First-principles data

Task: estimate the r2SCAN result for Dy2Zn(SO4)2(TeO3)2 (space group P-1).
Answer: electronic permittivity 3.31, ionic permittivity 5.84, refractive index 1.82, birefringence 0.105, reflectance below the gap 0.084 and electronic polarisability 29.5 Å³ per formula unit

Task: estimate the r2SCAN+rVV10 result for Ba3Sr2CaTe6 (space group C2/m).
Answer: isochoric specific heat at 298 K 0.211 J/(g K)

Task: estimate the r2SCAN result for MnInCr4Se8 (space group F-43m) (at 300 K) (remark: metallic, and in good metals electrons carry most of the heat; the lattice part leaves out scattering by electrons, so may be too high).
Answer: lattice thermal conductivity 6.6 W/(m K), isotopically pure lattice thermal conductivity 6.7 W/(m K), lattice thermal conductivity in 100 nm grains 3.5 W/(m K), lattice thermal diffusivity 3.8 mm²/s, isochoric heat capacity 1.74 MJ/(m³ K) and heat capacity weighted anharmonic linewidth percent of frequency 0.77

Task: estimate the r2SCAN with spin–orbit coupling result for electron carriers in magnesium sulfide (space group R3m).
Answer: Seebeck coefficient at 600 K (doping 1e+18 per cm³) -424 μV/K, Seebeck coefficient at 600 K (doping 1e+19 per cm³) -233 μV/K and Seebeck coefficient at 600 K (doping 1e+20 per cm³) -95 μV/K